DFT results

Calculations on Rb3OCl in Pnma with r²SCAN+rVV10 yield an energy separation between the two highest valence bands of 0.00 eV.
Calculations on rhombohedral LaYCl6 in R-3 with r²SCAN+rVV10 yield an energy separation between the two highest valence bands of 0.00 eV.
With r²SCAN, we obtain for orthorhombic AgTaP2O6(P2O7) in P212121 an energy separation between the two highest valence bands of 0.00 eV.
With r²SCAN+rVV10, we obtain for BaLaSb2Te6 in P21/c an energy separation between the two highest valence bands of 0.00 eV.
With r²SCAN+rVV10, we obtain for BaSiTe3 in P-1 an energy separation between the two highest valence bands of 0.21 eV.
With r²SCAN+rVV10, we obtain for NaCl-type BaO an energy separation between the two highest valence bands of 0.17 eV.
Calculations on monoclinic PdZr2S4 in Cm with r²SCAN yield an energy separation between the two highest valence bands of 0.05 eV.
Calculations on C40H26K2O8 in C2/c with r²SCAN+rVV10 yield an energy separation between the two highest valence bands of 0.00 eV.
Calculations on Ba3(CO3)Cl4 in Pnma with r²SCAN yield an energy separation between the two highest valence bands of 0.00 eV.
With r²SCAN+rVV10, we obtain for BaGaBi in P3m1 an energy separation between the two highest valence bands of 1.02 eV.
With r²SCAN, we obtain for orthorhombic AgSCN in Pnnm an energy separation between the two highest valence bands of 0.00 eV.
With r²SCAN, we obtain for KNaAs2O6 in C2/c an energy separation between the two highest valence bands of 0.00 eV.
With r²SCAN, we obtain for hexagonal KAl3Ge2O9 in P63/mmc an energy separation between the two highest valence bands of 0.00 eV.
With r²SCAN+rVV10, we obtain for monoclinic Ca4AsBr5 in C2/m an energy separation between the two highest valence bands of 0.47 eV.
With r²SCAN+rVV10, we obtain for C20H15AuN2Sn in C2/c an energy separation between the two highest valence bands of 0.00 eV.
With r²SCAN, we obtain for orthorhombic Pb4Sn2Sb2O13 in Imm2 an energy separation between the two highest valence bands of 0.01 eV.
Calculations on vaterite CaCO3 in C2/c with r²SCAN yield an energy separation between the two highest valence bands of 0.00 eV.
Calculations on monoclinic C15H18N4O3 in P21 with r²SCAN+rVV10 yield an energy separation between the two highest valence bands of 0.00 eV.
Calculations on monoclinic YSb3Se6 in P21/m with r²SCAN+rVV10 yield an energy separation between the two highest valence bands of 0.23 eV.
Calculations on tetragonal K2RaNb2O7 in I4/mmm with r²SCAN yield an energy separation between the two highest valence bands of 0.00 eV.
With r²SCAN, we obtain for PbInIO6 in P312 an energy separation between the two highest valence bands of 0.91 eV.
Calculations on BaTiPoO6 in P-31c with r²SCAN yield an energy separation between the two highest valence bands of 0.00 eV.
With r²SCAN, we obtain for monoclinic FeP4 in P21/c an energy separation between the two highest valence bands of 0.00 eV.
Calculations on tetragonal V4Rh5As5 in I-4 with r²SCAN yield an energy separation between the two highest valence bands of 0.02 eV.